Simulation summary

| Formula | Case | Functional | Remark | Result |
|---|---|---|---|---|
| monoclinic ZrO2 | Mg substitutional on Zr neighboring an O vacancy, charge +1, spin 1/2, on the O site with 3 Zr at a mean 2.09 Å, about C1 symmetry, nucleus: O with 2 Zr at 2.01 to 2.12 Å and 1 Mg at 2.12 Å, 2.57 Å from the atom with the most spin | hybrid DFT (HSE06) | this charge is never the stable one | principal component of A(¹⁷O) with the smallest absolute value -5.37 MHz; ¹⁷O HFC principal value Aii (second largest in magnitude) -5.72 MHz; ¹⁷O A-tensor eigenvalue of largest magnitude -42.8 MHz; core-polarization contribution to the ¹⁷O isotropic hyperfine coupling constant 10.3 MHz |
| amorphous Ga-Zn oxide (Ga:Zn = 1:5) | Zn atom (bonded to 4 O; 3.61 Å from the defect) at an O vacancy (charge 0; the missing O was bonded to 4 Zn; nearest metals Zn at 1.5 Å, Zn at 1.8 Å, Zn at 1.9 Å, Zn at 2.5 Å and Zn at 3.3 Å) | LAK on r²SCAN geometries | such values missed their lab check; a learned potential made the glass | C_Q(⁶⁷Zn) -10.8 MHz |
| (110)-oriented silicon with hydrogen surface termination outside the reaction site | band of the antisymmetric Si-H stretch of SiH3 bonded to Si (one mode per cell) at the reacting site after the step Si2H6(g) → Si2H5* + H* (at two bonded surface atoms (bare Si and bare Ge)), 1.3 nm² cell | DFT (PBEsol) | the product may have lower forms | ν̃_harm 2157 cm-1 |
| bare C54-TiSi2(001) | C atom (bonded to 2 F and 2 C; one of 4 alike) of intact adsorbed octafluorocyclobutane, coverage 0.64 per nm² | r²SCAN on r²SCAN+rVV10 geometries | the thin slab distorts; the surface is metastable, as it has a lower form; at best metastable, as a reacted form is lower | Bader effective charge of carbon in the ground state 1.32 e; Bader charge of C with the core hole (hole charge included) 0.29 e; adsorbate's uptake of Bader electrons in response to core ionisation (overstates the charge transfer) 0.87; peak-to-peak variation of the initial-state carbon 1s shift among like atoms 0.25 eV |
| Zn2SnO4 (P4122) with Ge at 3.1×10²¹ cm⁻³ on 12.5% of Zn sites | periodic array of neutral dopants, site beside 4 O, at the undoped r2SCAN lattice, site symmetry 2, no spin-orbit coupling | TASK on r²SCAN geometries | not checked against measurements; another form is close in energy, and other methods may prefer it | Ē(Ge p, CB) − E_VBM 7.19 eV; bottom of the Ge p level in the conduction band (above the valence band edge) 6.71 eV; E_top of the Ge p conduction-band level, E − E_VBM 7.79 eV; percentage filling of the Ge-p level within the conduction band 0.0 %; share on Ge of the Ge p level in the conduction band 30 % |
| InGaZnO4 | O PKA, layered, Ga/Zn-ordered structure, axes b < a < c, bonded to 1 Ga and 3 In, 182-atom cell at 0 K, kicked along [-0.93 1 -0.13], 51° from pointing at a bonded neighbour, on a line that passes 0.7 Å from the O atom 3.3 Å ahead, one trajectory after a recoil of 20.6 eV | PBEsol on r²SCAN geometries | not checked against measurements | total formation energy of the relaxed residual defects 5.44 eV |
| sapphire (Al2O3) | La substitutional on Al neighboring an O vacancy, in its lowest form at each charge | DD-r²SCAN | not checked against measurements | (+1/0) defect level above the top of the valence band 5.94 eV; pressure coefficient of the (+1/0) transition level relative to the valence band maximum 3 meV/GPa; pressure coefficient of the depth of the (+1/0) charge transition level below the conduction band edge 48 meV/GPa |
| H migration (inward) at TaSi2(10-12) (Si termination) | the most weakly bound atom of an adsorbed layer of 9.8 H atoms/nm² (10 per cell), with the others left on the surface, from its most stable site up to 2.15 Å deep to that 2.15 to 4.3 Å deep | rev-vdW-DF2 | not checked against measurements; metastable, as a structure with another adatom moved lies lower; the saddle leads to a state with another adatom moved; not the effective barrier, as the route passes a lower minimum that would trap the atom | saddle-point energy relative to the initial site, ZPE not included 0.48 eV |